gas-phase dissociative electron attachment e⁻ + WF6(thf) → WF5(thf)⁻ + F, thf: tetrahydrofuran | ωB97M-V//ωB97X-D3(BJ) (remark: not checked against measurements) | thermochemical threshold energy at 0 K 2.03 eV
zircon-type O<sub>4</sub>SiZr, oxygen divacancy (v<sub>O</sub>–v<sub>O</sub>), charge -3, spin 1/2, about C1 symmetry, nucleus: Si with 3 O at 1.70 to 1.73 Å, 2.75 Å from the atom with the most spin | HSE06 hybrid DFT (remark: the isotropic part lacks core polarization) | principal ²⁹Si hyperfine value (smallest in size) 48.0 MHz | principal ²⁹Si hyperfine value (middle in size) 64.5 MHz | principal ²⁹Si hyperfine value (largest in size) 70.5 MHz
bare NiSi(010), in the setting Pnma, whose b is the shortest axis, Cl atom (bonded to Si) of intact adsorbed SiCl2, coverage 0.89 per nm² | PBEsol ΔSCF on r2SCAN+rVV10 geometries (remark: not checked against measurements; the thin slab distorts; the surface is metastable, as it has a lower form; at best metastable, as a reacted form is lower) | core-level Cl 2p3/2 binding-energy shift (relative to Cl bonded to Si in gaseous SiCl2, after adding the adsorbate-free surface's work function) -2.28 eV
wurtzite AlN, Ir substitutional on Al (Ir<sub>Al</sub>), charge +1, spin 1/2, about C1 symmetry, nucleus: Al with 4 N at 1.87 to 1.88 Å, 3.25 Å from the atom with the most spin | HSE06 hybrid DFT | net spin on the atom (in its Voronoi cell) 0.016 electrons | net s spin on the atom (in its PAW sphere) 0.002 electrons | net p spin on the atom (in its PAW sphere) 0.004 electrons | net d spin on the atom (in its PAW sphere) 0.004 electrons
Cl-terminated Si<sub>0.5</sub>Ge<sub>0.5</sub>(100)-(2×1) (one Cl per dimer atom), C atom (in C5H5Mg; bonded to H, 2 C and Mg; one of 5 alike) of reacted MgCp2 (turned into C10H10ClMg (with Cl from the slab, on Cl and Si)), adsorbed at an areal density of 0.82/nm² | HSE06 ΔSCF on r2SCAN+rVV10 geometries (remark: its lab check passed, but had no case like this; one random arrangement of the alloy; other products may be lower) | core-level C 1s binding energy (from the vacuum level of the adsorbate-free surface, calibrated to one measured line) 289.41 eV
second transition state in the aqueous cleavage of the Si-Si bond of SiH3-SiH3 (a cluster model of silicon) by OH⁻, 1 further explicit water, etchant at 1 mol/L, associative path; at this point: Si-Si breaks | ωB97M-V/SMD//B3LYP-D4 | Si-Si Wiberg bond order (bond to the leaving group) 0.54 | intrinsic atomic orbital charge on the central Si 0.80 e | intrinsic atomic orbital charge on the leaving Si -0.03 e
bare W(110) slab, one impact of a neutral 5 eV Cl atom, 0° off-normal, 0 K slab, initial line of flight 0.87 Å from W in the top layer and 0.84 Å from W at z = 2.1 Å, depth z positive into the slab from the outermost host atom | r2SCAN molecular dynamics (remark: one trajectory, not a mean) | depth of the projectile (at 57.5 fs) -1.78 Å | depth of the projectile (at 68.4 fs) -2.10 Å | depth of the projectile (at 193.3 fs) -2.20 Å | depth of the projectile (at 318.4 fs) -3.09 Å | depth of the projectile (at 466.5 fs) -3.61 Å | depth of the projectile (at 699.8 fs) -3.52 Å
elementary step SiH<sub>2</sub>I<sub>2</sub>* → SiHI<sub>2</sub>* + H* on the Si-precovered (15.8 per nm²) Si-terminated PtSi(011) surface, axes b < a < c, 1.58 nm² surface supercell | r2SCAN+rVV10//rev-vdW-DF2 (remark: the same calculation in rev-vdW-DF2 missed its lab check on clean surfaces' barriers; the surface itself rearranges; the layer rearranges into a lower form than its reference; an adsorbed state may be short-lived; the search may have missed a lower arrangement of the layer) | reverse activation barrier from the separately adsorbed products 1.75 eV
wurtzite GaN, pair made of a Fe substitutional on Ga and a P substitutional on N (Fe<sub>Ga</sub>–P<sub>N</sub>), charge 0, spin 5/2, about C3v symmetry, nucleus: P with 3 Ga at 2.22 Å and 1 Fe at 2.25 Å, part of the defect, 2.25 Å from the atom with the most spin | HSE06 hybrid DFT (remark: the isotropic part lacks core polarization) | isotropic ³¹P hyperfine coupling a 64.8 MHz | axial ³¹P hyperfine coupling b (A∥ = a + 2b) 11.5 MHz
amorphous In-Ga-Zn oxide (In:Ga:Zn = 5:1:6), Zn atom (bonded to 5 O at 2.00 to 2.17 Å), defect-free, quenched sample 5 | HSE06 on r2SCAN geometries (remark: such values missed their lab check; a learned potential made the glass; the sign means little, as η is near 1) | quadrupole coupling C_Q of ⁶⁷Zn 21.1 MHz
oxidation of the Si-Si bond in the SiF<sub>3</sub>-Si(GeH<sub>3</sub>)<sub>3</sub> cluster (a model for SiGe) by the HO<sub>2</sub>⁻ anion in aqueous medium, extra explicit H2O: 3, etchant: 1 mol/L, reaction type: multistep oxidation | B3LYP-D4/C-PCM (remark: this method missed its lab check; another path, with a much lower barrier, may be taken instead) | Gibbs energy rise at 25 °C (between the two points that set ωB97M-V's barrier) 21.5 kJ/mol
V_Si near the nitrided SiO<sub>2</sub>/4H-SiC interface on the polar faces, 3.2 Å into the 4H-SiC from interface 1, the Si face, (0001), of 4H-SiC against nitrided SiO2, at a site bonded to 4 C | HSE06 hybrid DFT (remark: one site in one model; this method missed its lab check) | effective correlation energy U (charge -2) 0.66 eV | effective correlation energy U (charge -3) 0.47 eV
clean (110) surface of molybdenum, band of the in-plane vibration of H bonded to three Mo (mixed with the up-and-down vibration of H bonded to three Mo; 2 modes per cell) at the reacting site after the step OH* → O* + H* (earlier: OH is adsorbed alone), 1.1 nm² supercell | r2SCAN+rVV10 (remark: not checked against measurements; the product may have lower forms) | infrared intensity (per cell, field normal to the surface) 0.2 km/mol
a 3-atom Ta cluster on bare CoSi2(111), ending in a Si-Co-Si trilayer, lowest form found, unreacted with the surface | r2SCAN+rVV10 (remark: this method missed its lab check; a much lower form counts as reacted only by a slightly stretched bond; rests on an intact structure that is metastable against reacting with the surface) | binding energy per atom against isolated adatoms (positive if bound) -0.81 eV | energy to detach one atom as an isolated adatom 0.13 eV | energy per atom relative to the bulk metal 0.46 eV | binding energy per atom against free atoms (positive if bound) 7.85 eV
monoclinic HfO<sub>2</sub>, pair made of a N substitutional on O and a S substitutional on O (N<sub>O</sub>–S<sub>O</sub>), charge +1, at a 3-fold site of O, C1 symmetry, local vibrational mode: the only one | r2SCAN meta-GGA (remark: may lie within the host's longitudinal optical band) | share of the mode's kinetic energy (on the defect's N) 0.79 | share of the mode's kinetic energy (on the defect's S) 0.10
HfZrO4 in Pc, Al on Hf's site next to interstitial H, polar orthorhombic phase, Hf and Zr in alternate (001) planes, charge -1, spin 1/2, about C1 symmetry, nucleus: Zr with 7 O at 2.06 to 2.48 Å, with the most spin | PBEsol on HSE06 geometries (remark: hardly checked against measurements for such a metal; this charge is never the stable one; much of the isotropic part may be the PAW potential's error; the isotropic part is numerically unsure by about 3 MHz; the orbital term is left out, and may be large; the isotropic part lacks core polarization) | isotropic ⁹¹Zr hyperfine coupling a 39.6 MHz